Computed values

Ti$_2$Sn(11$\bar{2}$0) slab [P6$_3$/mmc, hexagonal], t$_{film}$ = 4.7 Å
functional: DFT (PBEsol)
surface energy per unit area: 1.46 J/m2